Relaxed structures from a DFT study of cyclo[C(CH2CH2)CHCHCHCH] adsorbed on Ir(100)

They can include metastable forms and reference structures, such as a clean host or a free molecule. Learned potentials proposed many of the starting structures, and made any amorphous part.

A slab (C7H8Ir80), relaxed in rev-vdW-DF2 with the first 48 atoms held:
95
Lattice="10.9144 0 0 0 10.9144 0 0 0 25" pbc="T T F"
Ir 0 0 6
Ir 2.729 0 6
Ir 5.457 0 6
Ir 8.186 0 6
Ir 0 2.729 6
Ir 2.729 2.729 6
Ir 5.457 2.729 6
Ir 8.186 2.729 6
Ir 0 5.457 6
Ir 2.729 5.457 6
Ir 5.457 5.457 6
Ir 8.186 5.457 6
Ir 0 8.186 6
Ir 2.729 8.186 6
Ir 5.457 8.186 6
Ir 8.186 8.186 6
Ir 1.364 1.364 7.929
Ir 4.093 1.364 7.929
Ir 6.822 1.364 7.929
Ir 9.55 1.364 7.929
Ir 1.364 4.093 7.929
Ir 4.093 4.093 7.929
Ir 6.822 4.093 7.929
Ir 9.55 4.093 7.929
Ir 1.364 6.822 7.929
Ir 4.093 6.822 7.929
Ir 6.822 6.822 7.929
Ir 9.55 6.822 7.929
Ir 1.364 9.55 7.929
Ir 4.093 9.55 7.929
Ir 6.822 9.55 7.929
Ir 9.55 9.55 7.929
Ir 0 0 9.859
Ir 2.729 0 9.859
Ir 5.457 0 9.859
Ir 8.186 0 9.859
Ir 0 2.729 9.859
Ir 2.729 2.729 9.859
Ir 5.457 2.729 9.859
Ir 8.186 2.729 9.859
Ir 0 5.457 9.859
Ir 2.729 5.457 9.859
Ir 5.457 5.457 9.859
Ir 8.186 5.457 9.859
Ir 0 8.186 9.859
Ir 2.729 8.186 9.859
Ir 5.457 8.186 9.859
Ir 8.186 8.186 9.859
Ir 1.363 1.362 11.823
Ir 4.092 1.367 11.828
Ir 6.824 1.37 11.823
Ir 9.553 1.368 11.809
Ir 1.361 4.087 11.807
Ir 4.101 4.1 11.829
Ir 6.822 4.096 11.828
Ir 9.547 4.092 11.811
Ir 1.365 6.824 11.819
Ir 6.807 6.821 11.842
Ir 9.547 6.819 11.809
Ir 4.093 9.545 11.813
Ir 1.366 9.553 11.823
Ir 6.821 9.554 11.824
Ir 9.553 9.556 11.806
Ir 4.09 6.823 11.851
Ir 8.205 0.006 13.639
Ir 10.9 0.004 13.641
Ir 2.724 2.738 13.64
Ir 5.459 2.735 13.643
Ir 8.191 2.727 13.639
Ir 10.912 2.729 13.638
Ir 2.697 5.428 13.635
Ir 8.201 5.456 13.636
Ir 10.911 5.456 13.635
Ir 8.212 8.189 13.63
Ir 10.894 8.186 13.632
Ir 5.451 0.001 13.679
Ir 5.453 5.455 13.72
Ir 2.695 8.189 13.687
Ir 5.498 8.199 13.703
Ir 2.739 10.904 13.688
C 2.986 8.825 15.727
C 3.357 10.274 15.663
C 4.863 10.334 15.669
C 5.383 5.736 15.825
C 4.211 8.032 15.805
C 5.349 8.925 15.75
H 3.271 6.139 16.115
H 6.362 6.144 16.119
H 6.295 8.685 16.243
H 2.825 0.051 16.329
H 5.336 0.166 16.32
H 5.293 4.726 16.254
C 4.246 6.619 16.33
H 2.095 8.509 16.277
H 4.312 6.694 17.438

A slab (C7H8Ir80), relaxed in rev-vdW-DF2 with the first 48 atoms held:
95
Lattice="10.9144 0 0 0 10.9144 0 0 0 25" pbc="T T F"
Ir 0 0 6
Ir 2.729 0 6
Ir 5.457 0 6
Ir 8.186 0 6
Ir 0 2.729 6
Ir 2.729 2.729 6
Ir 5.457 2.729 6
Ir 8.186 2.729 6
Ir 0 5.457 6
Ir 2.729 5.457 6
Ir 5.457 5.457 6
Ir 8.186 5.457 6
Ir 0 8.186 6
Ir 2.729 8.186 6
Ir 5.457 8.186 6
Ir 8.186 8.186 6
Ir 1.364 1.364 7.929
Ir 4.093 1.364 7.929
Ir 6.822 1.364 7.929
Ir 9.55 1.364 7.929
Ir 1.364 4.093 7.929
Ir 4.093 4.093 7.929
Ir 6.822 4.093 7.929
Ir 9.55 4.093 7.929
Ir 1.364 6.822 7.929
Ir 4.093 6.822 7.929
Ir 6.822 6.822 7.929
Ir 9.55 6.822 7.929
Ir 1.364 9.55 7.929
Ir 4.093 9.55 7.929
Ir 6.822 9.55 7.929
Ir 9.55 9.55 7.929
Ir 0 0 9.859
Ir 2.729 0 9.859
Ir 5.457 0 9.859
Ir 8.186 0 9.859
Ir 0 2.729 9.859
Ir 2.729 2.729 9.859
Ir 5.457 2.729 9.859
Ir 8.186 2.729 9.859
Ir 0 5.457 9.859
Ir 2.729 5.457 9.859
Ir 5.457 5.457 9.859
Ir 8.186 5.457 9.859
Ir 0 8.186 9.859
Ir 2.729 8.186 9.859
Ir 5.457 8.186 9.859
Ir 8.186 8.186 9.859
Ir 1.371 1.362 11.809
Ir 4.096 1.366 11.816
Ir 6.815 1.373 11.812
Ir 9.552 1.367 11.808
Ir 1.369 4.087 11.815
Ir 4.097 4.094 11.822
Ir 6.832 4.116 11.842
Ir 9.557 4.094 11.827
Ir 1.361 6.823 11.821
Ir 4.091 6.818 11.821
Ir 6.827 6.829 11.836
Ir 9.547 6.816 11.81
Ir 4.1 9.54 11.829
Ir 6.811 9.55 11.825
Ir 1.365 9.557 11.816
Ir 9.55 9.555 11.818
Ir 0.002 0.013 13.638
Ir 2.727 0.004 13.639
Ir 5.458 0.02 13.641
Ir 8.187 0.019 13.633
Ir 0.009 2.708 13.636
Ir 2.728 2.727 13.64
Ir 5.457 2.736 13.645
Ir 8.189 2.702 13.636
Ir 2.726 5.454 13.631
Ir 2.716 8.193 13.634
Ir 8.172 5.422 13.743
Ir 0.013 5.462 13.677
Ir 5.442 5.459 13.705
Ir 5.433 8.233 13.706
Ir 8.211 8.211 13.66
Ir 10.901 8.176 13.681
C 5.523 6.553 15.5
H 5.485 7.759 15.481
C 10.23 7.559 15.644
C 10.463 6.074 15.682
C 8.739 7.768 15.67
C 9.136 5.434 15.781
C 8.096 6.43 15.773
H 4.579 6.374 16.038
H 9.004 4.435 16.2
H 0.368 5.692 16.301
H 10.831 8.179 16.323
H 8.345 8.581 16.292
C 6.732 6.222 16.385
H 6.635 5.161 16.668
H 6.679 6.815 17.322

A slab (C7H8Ir80), relaxed in rev-vdW-DF2 with the first 48 atoms held:
95
Lattice="10.9144 0 0 0 10.9144 0 0 0 25" pbc="T T F"
Ir 0 0 6
Ir 2.729 0 6
Ir 5.457 0 6
Ir 8.186 0 6
Ir 0 2.729 6
Ir 2.729 2.729 6
Ir 5.457 2.729 6
Ir 8.186 2.729 6
Ir 0 5.457 6
Ir 2.729 5.457 6
Ir 5.457 5.457 6
Ir 8.186 5.457 6
Ir 0 8.186 6
Ir 2.729 8.186 6
Ir 5.457 8.186 6
Ir 8.186 8.186 6
Ir 1.364 1.364 7.929
Ir 4.093 1.364 7.929
Ir 6.822 1.364 7.929
Ir 9.55 1.364 7.929
Ir 1.364 4.093 7.929
Ir 4.093 4.093 7.929
Ir 6.822 4.093 7.929
Ir 9.55 4.093 7.929
Ir 1.364 6.822 7.929
Ir 4.093 6.822 7.929
Ir 6.822 6.822 7.929
Ir 9.55 6.822 7.929
Ir 1.364 9.55 7.929
Ir 4.093 9.55 7.929
Ir 6.822 9.55 7.929
Ir 9.55 9.55 7.929
Ir 0 0 9.859
Ir 2.729 0 9.859
Ir 5.457 0 9.859
Ir 8.186 0 9.859
Ir 0 2.729 9.859
Ir 2.729 2.729 9.859
Ir 5.457 2.729 9.859
Ir 8.186 2.729 9.859
Ir 0 5.457 9.859
Ir 2.729 5.457 9.859
Ir 5.457 5.457 9.859
Ir 8.186 5.457 9.859
Ir 0 8.186 9.859
Ir 2.729 8.186 9.859
Ir 5.457 8.186 9.859
Ir 8.186 8.186 9.859
Ir 1.355 1.371 11.812
Ir 4.093 1.375 11.825
Ir 6.814 1.359 11.836
Ir 9.527 1.354 11.842
Ir 1.363 4.089 11.816
Ir 4.103 4.086 11.829
Ir 6.825 4.094 11.821
Ir 9.549 4.089 11.822
Ir 1.367 6.814 11.808
Ir 4.086 6.821 11.816
Ir 6.821 6.825 11.821
Ir 9.556 6.817 11.815
Ir 1.361 9.548 11.808
Ir 9.549 9.543 11.827
Ir 4.088 9.55 11.818
Ir 6.827 9.553 11.809
Ir 2.71 -0.001 13.633
Ir 2.708 2.727 13.641
Ir 10.907 2.729 13.645
Ir 0.002 5.458 13.64
Ir 2.724 5.459 13.639
Ir 5.45 5.47 13.634
Ir 8.19 5.459 13.631
Ir 0.021 8.177 13.636
Ir 2.716 8.184 13.638
Ir 0.026 10.911 13.635
Ir 8.221 0.013 13.743
Ir 8.184 2.743 13.705
Ir 5.41 2.753 13.706
Ir 5.467 8.2 13.681
Ir 8.181 8.172 13.677
Ir 5.432 10.889 13.66
H 5.888 2.702 15.483
C 7.092 2.661 15.502
C 6.084 8.87 15.644
C 7.569 8.636 15.682
C 5.877 10.362 15.669
C 7.215 0.089 15.773
C 8.211 9.962 15.782
H 7.272 3.605 16.041
H 9.21 10.092 16.2
H 7.95 7.816 16.301
H 5.463 8.27 16.322
H 5.064 10.756 16.292
C 7.423 1.452 16.386
H 8.484 1.549 16.669
H 6.831 1.504 17.322

A slab (C7H8Ir80), relaxed in rev-vdW-DF2 with the first 48 atoms held:
95
Lattice="10.9144 0 0 0 10.9144 0 0 0 25" pbc="T T F"
Ir 0 0 6
Ir 2.729 0 6
Ir 5.457 0 6
Ir 8.186 0 6
Ir 0 2.729 6
Ir 2.729 2.729 6
Ir 5.457 2.729 6
Ir 8.186 2.729 6
Ir 0 5.457 6
Ir 2.729 5.457 6
Ir 5.457 5.457 6
Ir 8.186 5.457 6
Ir 0 8.186 6
Ir 2.729 8.186 6
Ir 5.457 8.186 6
Ir 8.186 8.186 6
Ir 1.364 1.364 7.929
Ir 4.093 1.364 7.929
Ir 6.822 1.364 7.929
Ir 9.55 1.364 7.929
Ir 1.364 4.093 7.929
Ir 4.093 4.093 7.929
Ir 6.822 4.093 7.929
Ir 9.55 4.093 7.929
Ir 1.364 6.822 7.929
Ir 4.093 6.822 7.929
Ir 6.822 6.822 7.929
Ir 9.55 6.822 7.929
Ir 1.364 9.55 7.929
Ir 4.093 9.55 7.929
Ir 6.822 9.55 7.929
Ir 9.55 9.55 7.929
Ir 0 0 9.859
Ir 2.729 0 9.859
Ir 5.457 0 9.859
Ir 8.186 0 9.859
Ir 0 2.729 9.859
Ir 2.729 2.729 9.859
Ir 5.457 2.729 9.859
Ir 8.186 2.729 9.859
Ir 0 5.457 9.859
Ir 2.729 5.457 9.859
Ir 5.457 5.457 9.859
Ir 8.186 5.457 9.859
Ir 0 8.186 9.859
Ir 2.729 8.186 9.859
Ir 5.457 8.186 9.859
Ir 8.186 8.186 9.859
Ir 1.365 1.371 11.816
Ir 4.1 1.355 11.829
Ir 6.811 1.364 11.825
Ir 9.55 1.369 11.818
Ir 1.371 4.09 11.808
Ir 4.096 4.095 11.816
Ir 6.815 4.102 11.812
Ir 9.552 4.096 11.808
Ir 1.369 6.816 11.815
Ir 4.097 6.822 11.822
Ir 6.832 6.845 11.842
Ir 9.557 6.823 11.827
Ir 4.092 9.546 11.821
Ir 9.547 9.545 11.809
Ir 1.361 9.551 11.821
Ir 6.827 9.557 11.836
Ir 2.716 0.008 13.634
Ir 0.002 2.742 13.638
Ir 2.727 2.733 13.639
Ir 5.458 2.749 13.641
Ir 8.187 2.748 13.633
Ir 0.009 5.437 13.636
Ir 8.189 5.431 13.635
Ir 2.728 5.455 13.64
Ir 5.457 5.465 13.645
Ir 2.727 8.182 13.631
Ir 5.433 0.047 13.706
Ir 8.212 0.026 13.66
Ir 0.013 8.191 13.677
Ir 5.443 8.187 13.706
Ir 8.172 8.151 13.744
Ir 10.901 10.905 13.681
C 5.523 9.285 15.5
H 5.481 10.49 15.479
C 10.232 10.287 15.643
C 10.462 8.802 15.682
C 8.742 10.499 15.67
C 9.134 8.164 15.782
C 8.096 9.163 15.773
H 4.58 9.106 16.038
H 9 7.166 16.202
H 8.35 0.399 16.292
H 0.366 8.419 16.301
H 10.836 10.906 16.321
C 6.732 8.959 16.386
H 6.635 7.901 16.677
H 6.679 9.559 17.318
